compound	space group	system	method	remark	surface energy σ [J/m2]
Sr2ScO3F	P4/nmm	(100) surface, 10.1 Å film	SevenNet-0 (machine-learned potential)	-	0.74
monoclinic Ta2SnO6(110) surface	C2/m	d_slab = 14.1 Å	HSE	doubtful: the cells may differ in a second way, such as a distortion that only some of them made, so their differences needn't come from the stated change	0.47
rhombohedral Ni3Au2In2(0001) surface	R-3m	d_slab = 6.7 Å	HSE	doubtful: it includes the strain energy of another functional's geometry	1.08
Ba2PtAuAl4	Amm2	(010) surface, 8.5 Å film	r²SCAN	-	1.07
tetragonal HfZr3Pd2(110) surface	P4mm	d_slab = 9.3 Å	PET-MAD-S 1.6 (machine-learned potential)	-	1.88
tetragonal Ba4InO(001) surface	I41/a	d_slab = 13.5 Å	r²SCAN+rVV10	-	0.43
LaCo2AsN	Cmcm	(100) surface, 5.6 Å film	r²SCAN+rVV10	-	1.87
tetragonal LaAg2Al2(100) surface	P4/nmm	d_slab = 6.6 Å	GGA-PBEsol	-	1.27